Calculated properties

## Sn at the [1-100](11-21) STGB in hcp Ru (tilt axis [1-100], boundary plane (11-21)), most energetically favourable site, 1 impurity atom per 0.84 nm²
r²SCAN results
r_min(Sn–Ru) measured from the solute: 2.60 Å
atoms-in-molecules (AIM) charge of the Sn solute atom: 0.61 e
Voronoi volume of the Sn solute: 14.8 Å^3